Calculated properties

At the rigid-ion Morse (force field) level, MgCu₂SiO₄ [P3̄m1, trigonal] (remark: without LO-TO splitting) shows a highest optical phonon frequency at Γ of 1090 cm-1.
According to RPBE, WRh [P4/mmm] (remark: without LO-TO splitting) has a highest optical phonon frequency at Γ of 178 cm-1.